orthorhombic TiW(010) surface (space group #65) / DFT-r2SCAN / work function φ 4.38 eV
Ni gate electrode on a-HfSiO4 / DFT-r2SCAN (remark: a learned potential made the glass) / work function Φ of the detached electrode 4.39 eV / work per unit area to separate the interface without relaxation 1.09 J m⁻²
AlW gate electrode on a-Al2O3 / DFT-r2SCAN (remark: a learned potential made the glass; this method failed a lab check: effective work function on HfO₂) / metal gate effective work function 3.73 eV
P63/mmc Ti2AlN(0001) on P4/nmm AgLaOS(001) / r²SCAN+rVV10 (remark: this method failed a lab check: work of separation) / interface separation energy 2.83 J m⁻²
cubic BP(100) on top of cubic NaF(100) / r²SCAN+rVV10 / shortest nearest-neighbour distance across the interface 3.06 Å
orthorhombic Nb2Ni2Si3 (space group #63) / DFT-r2SCAN / B0 199 GPa
cubic SrF2(110) on top of cubic SrTiO3(110), fit 3 / r²SCAN+rVV10 / interface separation energy 0.852 J m⁻² / shortest nearest-neighbour distance across the interface 2.04 Å / interfacial dipole shift -1.98 eV
cubic SmRh(110) on top of rhombohedral MoB2(10-14) / r²SCAN+rVV10 / interface separation energy 3.12 J m⁻² / shortest nearest-neighbour distance across the interface 2.07 Å / ΔΦ (SmRh relative to MoB2) -1.35 eV
tetragonal TaTe4(100) on top of cubic MgO(100) / r²SCAN+rVV10 (remark: this method failed a lab check: work of separation) / interface separation energy 0.310 J m⁻²
cubic NdSe(100) on top of monoclinic LaVO4(010) / r²SCAN+rVV10 (remark: this method failed a lab check: work of separation) / interface separation energy 1.10 J m⁻²
In5P3S3 (space group Pmm2) / HSE06 with spin-orbit coupling where it matters, over all directions / CBM effective mass 0.17 m_0
La8Pb5Ge (space group I-4) / DFT-r2SCAN / shear modulus 27 GPa / modulus of elasticity 67 GPa
GaN channel with an a-Y0.7Ti0.3O1.65 dielectric / r²SCAN with hybrid band edges (remark: a learned potential made the glass; this method failed a lab check: barrier for electrons) / conduction band offset of Y0.7Ti0.3O1.65 with respect to GaN 1.31 eV
orthorhombic BaCu2Se2(100) on top of cubic BaSnO3(100) / r²SCAN+rVV10 / interface separation energy 1.45 J m⁻² / shortest nearest-neighbour distance across the interface 2.60 Å / interfacial dipole shift 0.0801 eV
cubic RuSe2(100) on top of hexagonal InN(11-20) / r²SCAN+rVV10 / interface separation energy 2.00 J m⁻² / shortest nearest-neighbour distance across the interface 2.31 Å / interfacial dipole shift 0.235 eV
orthorhombic NiGe(011) on top of trigonal BaMg2Sb2(0001) / r²SCAN+rVV10 / shortest nearest-neighbour distance across the interface 2.54 Å / interfacial dipole shift 1.33 eV
antimonene on SnS2 / r²SCAN+rVV10 with HSE06 band edges (remark: unreliable, as it has next to no gap) / conduction band offset of antimonene with respect to SnS2 1.44 eV
orthorhombic GeSe(100) on top of trigonal Pr2O3(01-11) / r²SCAN+rVV10 / interface separation energy 0.631 J m⁻² / shortest nearest-neighbour distance across the interface 1.89 Å / interfacial dipole shift 1.13 eV
cubic Cr3Si(100) on top of orthorhombic LaRh(010) / r²SCAN+rVV10 / interface separation energy 2.54 J m⁻² / shortest nearest-neighbour distance across the interface 2.40 Å / ΔΦ (Cr3Si relative to LaRh) 1.23 eV
P-4m2 AlInAs2(100) [zincblende (110)] on R-3m KSmS2(10-14) / r²SCAN+rVV10 / interface separation energy 0.629 J m⁻² / shortest nearest-neighbour distance across the interface 2.33 Å / interfacial dipole shift 1.63 eV
tetragonal Pd4S(100)/rhombohedral MoS2(0001) interface / r²SCAN+rVV10 with HSE06 band edges (remark: this method failed a lab check: a barrier's change between two metals on one substrate) / barrier height ΦBn 0.612 eV / barrier height ΦBp 0.799 eV
B19 WIr (space group #51) / DFT-r2SCAN / ΔHf -0.30 eV/atom
Fm-3m TiN(100) on P21/c Ba3P14(011) / r²SCAN+rVV10 with HSE06 band edges (remark: this method failed a lab check: a barrier's change between two metals on one substrate) / barrier height ΦBn 0.320 eV / barrier height ΦBp 2.12 eV
monoclinic Nb2O5(001) on top of orthorhombic Ag2GeS3(100) / r²SCAN+rVV10 / interface separation energy 0.233 J m⁻² / shortest nearest-neighbour distance across the interface 2.57 Å / interfacial dipole shift -0.00632 eV
I-43d Bi4Si3O12(110) on I-42d SiO2(100) / r²SCAN+rVV10 with HSE06 band edges / valence band offset of Bi4Si3O12 with respect to SiO2 1.88 eV / conduction band offset of Bi4Si3O12 with respect to SiO2 -1.11 eV
Fm-3m BaTe(100) on Pn-3m Ag2O(100) / r²SCAN+rVV10 with HSE06 band edges / valence band offset of BaTe with respect to Ag2O 0.766 eV / conduction band offset of BaTe with respect to Ag2O 1.78 eV
Cu5Au (space group Cmmm), (001) surface / DFT-r2SCAN / surface formation energy 1.57 J m⁻²
chalcopyrite magnesium germanium arsenide / derived from HSE06 and from an estimate of the branch point (r²SCAN+rVV10) / EBP − E_VBM (shifted) 0.509 eV
ZnGaPS (space group R3m) / r²SCAN+rVV10 / B0 85 GPa
1L-SnS on a RuO2(110) electrode / r²SCAN+rVV10 (remark: the sheet didn't stay whole) / energy per unit area to separate the interface into unrelaxed slabs 1.73 J m⁻² / interlayer distance 1.60 Å / work function Φ of the contact 5.48 eV / ΔE_vac on adding the sheet -1.20 eV
tetragonal BaTiO3(100) on top of rhombohedral KYS2(0001), fit 3 / r²SCAN+rVV10 / interface separation energy 0.580 J m⁻² / shortest nearest-neighbour distance across the interface 2.48 Å / interfacial dipole shift 2.44 eV
monolayer MgAl2Se4 stacked on monolayer SnSe2 / HSE06 with r²SCAN's spin-orbit shift (remark: unreliable, as it has next to no gap) / theoretical Eg(SnSe2) 1.45 eV / theoretical Eg(MgAl2Se4) 2.10 eV